First-principles data

Formula  Symmetry  System  Theory  Remark  Result  experiment
Be$_5$CdSe$_6$  P3m1, no. 156  -  PET-OMAD-S (machine-learned potential)  -  bulk modulus 69 GPa  -
In4GaN5  R-3m  -  MACE-MPA-0 (machine-learned potential)  -  bulk modulus 177 GPa  -
CsCl-type MgLa  -  under biaxial strain of -0.5% in the (110) plane  PBEsol  -  calculated electronic band gap 0.00 eV  unstrained MgLa (Pm-3m): band gap = 0 eV (a metal, no gap)
Cd6S3SeTe2  Pmm2  -  PBEsol  -  theoretical density 5.406 g/cc; mean nearest-neighbor separation 2.605 Å; unit cell dimension a 4.326 Å; lattice constant b 4.327 Å; lattice constant c 18.13 Å; average Cd-site bond length (4 nearest neighbors) 2.642 Å  -
ordered Ga$_{0.5}$Al$_{0.5}$N  P3m1, no. 156  +2.25% biaxial strain in (0001), no Poisson relaxation  PET-OMat-S (machine-learned potential)  -  E$_{strain}$ 15.54 meV atom⁻¹; ⟨σ$_∥$⟩ (tension positive) 9.430 GPa  -
ordered WS$_{0.5}$Te$_{1.5}$  P3m1, no. 156  -  optB88-vdW  -  V/N 24.5 Å³/atom  -
stishovite (SiO2)  P42/mnm  -  PBE  -  E$_{form}$ -2.60 eV per atom  formation enthalpy = -874.4 kJ/mol, or -3.0207 eV/atom (stishovite, 298 K)
MoNbSe$_2$S$_2$  P$\bar{6}$m2, no. 187  -  GFN1-xTB (tight binding)  -  calculated electronic band gap 0.00 eV  -
V$_3$WSi$_2$Ge$_2$  Pm, no. 6  -  LDA  -  mean density of states in a window of roughly ±0.2 eV centred on E$_F$ 0.648 states/eV per atom  -
ZnHgMg$_2$Se$_4$  P4mm, no. 99  -  MACE-MPA-0 (machine-learned potential)  doubtful: it relaxed to a cell whose proportions differ from the given one's by over 8%  softest optical mode frequency at q = 0 (negative if unstable) -47.53 cm-1  -
L12 AuCu3  Pm-3m  +3% uniaxial strain along [001], other dimensions held  PBE  -  mean density of states in a window of roughly ±0.2 eV centred on E$_F$ 0.305 states/eV per atom; avg. Fermi velocity v$_F$ 8.277 10⁵ m/s  -
K2Co3PdO6  C2/m  -  PBE+U  -  magnetic moment per atom 0.25 μB per atom  -